compound  space group  functional  net moment [μB/atom]
LaPd3O4  Pm-3n  DFT (r2SCAN)  0.00